{"compound": "C2H6Zn", "space_group": "P21/c, #14", "method": "r2SCAN+D3(BJ)", "shortest distance from Zn to its first shell of neighbours [Å]": 1.927, "longest distance from Zn to its first shell of neighbours [Å]": 1.931}